B3LYP-D4/C-PCM with no outer waters predicts that aqueous [Cu(C7H6N2)(OH)] (linear, singlet, ligand bound by 1 ring N, protonated at ring N; ligand, in any protonation state: benzimidazole) has a N-H bond length of the most positive H of 1.018 Å, a zero-point energy of 348.2 kJ/mol and a coordination number of Cu of 2.